Computed values

bare (110) face of NiAl, Br atom (bonded to 2 Ni and Al of the surface) of reacted SiBr4 (split into Br3Si (on Al and Ni) and Br (on Al and Ni)), coverage 1.08 per nm² by r²SCAN on r²SCAN+rVV10 geometries (remark: other products may be lower) => atoms-in-molecules (AIM) charge on Br in the ground state -0.59 e, Bader charge on Br in the core-hole state, including the charge of the hole -0.08 e, change in adsorbate Bader electron population from the ground state to the core-hole state (overestimates electron transfer) 0.56
clean Cu(111), Br atom (bonded to 3 Cu of the surface; one of 2 alike) of reacted Br2 (split into 2 × Br (on Cu)), coverage 1.14 per nm² by r²SCAN on r²SCAN+rVV10 geometries (remark: other products may be lower) => atoms-in-molecules (AIM) charge on Br in the ground state -0.44 e, Bader charge on Br in the core-hole state, including the charge of the hole 0.03 e, change in adsorbate Bader electron population from the ground state to the core-hole state (overestimates electron transfer) 0.57
am-Al$_2$O$_3$ with a surface OH concentration of 7.2 per nm², Br atom (bonded to Si; Br-Si 2.21 Å; one of 2 alike) of intact adsorbed SiBr4, coverage 0.90 per nm² by r²SCAN on r²SCAN+rVV10 geometries (remark: one small patch, and a learned potential made the glass; the surface is metastable, as it has a lower form; at best metastable, as a reacted form is lower) => atoms-in-molecules (AIM) charge on Br in the ground state -0.64 e, Bader charge on Br in the core-hole state, including the charge of the hole 0.07 e, change in adsorbate Bader electron population from the ground state to the core-hole state (overestimates electron transfer) 0.10, CLS_max − CLS_min for Br 3d5/2 over like atoms (initial state) 0.19 eV
Ru(0001)-p(2×2)-O (θ = 1/4, hcp sites), Br atom (bonded to 3 Ru of the surface; one of 2 alike) of reacted SiBr4 (split into Br2Si (on O and Ru) and 2 × Br (on Ru)), coverage 0.99 per nm² by r²SCAN on r²SCAN+rVV10 geometries (remark: other products may be lower) => atoms-in-molecules (AIM) charge on Br in the ground state -0.27 e, Bader charge on Br in the core-hole state, including the charge of the hole 0.09 e, change in adsorbate Bader electron population from the ground state to the core-hole state (overestimates electron transfer) 0.71, CLS_max − CLS_min for Br 3d5/2 over like atoms (initial state) 0.14 eV
surface-hydroxylated m-HfO$_2$($\bar{1}$11) (2.3 OH_t and 2.3 OH_br per nm²), Br atom (in Br3Hf; bonded to Hf, and to Hf of the surface; one of 2 alike) of reacted HfBr4 (split into Br3Hf (on Hf and O) and Br (on Hf)), coverage 0.76 per nm² by r²SCAN on r²SCAN+rVV10 geometries (remark: other products may be lower) => atoms-in-molecules (AIM) charge on Br in the ground state -0.64 e, Bader charge on Br in the core-hole state, including the charge of the hole 0.06 e, change in adsorbate Bader electron population from the ground state to the core-hole state (overestimates electron transfer) 0.22
bare (110) face of RuAl, Br atom (bonded to Si, and to Ru of the surface; one of 2 alike) of intact adsorbed SiBr4, coverage 1.00 per nm² by r²SCAN on r²SCAN+rVV10 geometries (remark: at best metastable, as a reacted form is lower) => atoms-in-molecules (AIM) charge on Br in the ground state -0.61 e, Bader charge on Br in the core-hole state, including the charge of the hole -0.09 e, change in adsorbate Bader electron population from the ground state to the core-hole state (overestimates electron transfer) 0.72